Compound	Symmetry	System	experiment	Method	Result
antimony trioxide (Sb2O3)	C2/c	without spin polarization	Sb2O3 (phase not stated): density = 5.76 g/cm³ (one of two listed values), cohesive energy = 4.14 eV per atom (heats of formation)	r2SCAN+rVV10	density 6.03 g/cm³; cohesive energy 4.26 eV/atom
AuTh2ON	I-4m2	-	-	r²SCAN	net magnetic moment 0.0 μB per atom
LaBiO2Te	Cmcm	-	-	HSE	theoretical least direct gap 1.96 eV
CsPbBiS3	P3m1	-	-	r²SCAN	electronic permittivity 8.06; lowest optical vibration at Γ 32 cm⁻¹; highest vibration at Γ, with the longitudinal shift 254 cm⁻¹; mean frequency of the polar vibrations 52 cm⁻¹